First-principles data

r2SCAN+rVV10 on r2SCAN geometries run on interstitial Ca atom in amorphous SiOC with 9% C and no H, Fermi level at the middle of the band gap (remark: not checked against measurements; the glass is a bond-switching model) finished: energetically favored charge state = 2 e
HSE06 on r2SCAN geometries run on GaN (P6₃mc, No. 186), Ti replacing Ga at a screw-type threading dislocation with a c-type Burgers vector, b = [0001], line direction [0001], lowest-energy core found, one defect every 10.4 Å along the line (remark: not checked against measurements) finished: stable q (core site, EF − EV = Eg/2) = 1 e, most stable charge state in the bulk with the Fermi level at mid-gap = 1 e, charge transition level ε(+1/0) at the dislocation core, relative to the bulk VBM = 2.79 eV, charge transition level ε(0/-1) at the dislocation core, relative to the bulk VBM = 2.88 eV, Fermi level above the bulk VBM at which the defect in the bulk changes between charge states +1 and 0 = 2.94 eV
PBEsol on r2SCAN geometries run on Be_i in a-SiCN:H ([H] = 39 at.%), Fermi level at the middle of the band gap (remark: not checked against measurements; the glass is a bond-switching model; no lower charge was tried) finished: energetically favored charge state = 0.00 e
r2SCAN+rVV10 on r2SCAN geometries run on interstitially incorporated Fe in amorphous SiO₂, Fermi level at the middle of the band gap (remark: not checked against measurements; a learned potential made the glass) finished: energetically favored charge state = 1 e